Q: What does DFT-r2SCAN give for orthorhombic Ca1 Rh1 Ru1 (space group Cmcm)?
A: The energy of formation is -0.20 eV/atom.

Task: estimate the r²SCAN+rVV10 result for rhombohedral Ca2 I1 P1 (space group R-3m).
Answer: energy of formation -1.65 eV/atom

Q: What does DFT-r2SCAN give for tetragonal Nb3 Si1 (space group I-42m)?
A: The energy of formation is -0.45 eV/atom.

Task: estimate the DFT-r2SCAN result for tetragonal Be3 Cu2 S4 (space group P-4m2).
Answer: energy of formation -0.78 eV/atom